Calculated properties

We ran HSE06 on substitutional gold paired with interstitial carbon in diamond cubic Si (charge 0, spin 3/2, about Cs symmetry, nucleus: Si with 3 Si at 2.34 to 2.35 Å and 1 Au at 2.49 Å, 5.06 Å from the atom with the most spin, mean of 2 alike) (remark: a state with opposed spins is lower; the ground state is unsure) and found that its ∫(ρ↑ − ρ↓) dV over the atom's Voronoi cell is 0.275 electrons, its PAW-sphere s spin population of the atom is 0.017 electrons, its integrated p spin density inside the atomic PAW sphere is 0.101 electrons and its d contribution to the site's PAW-sphere spin magnetisation is 0.003 electrons.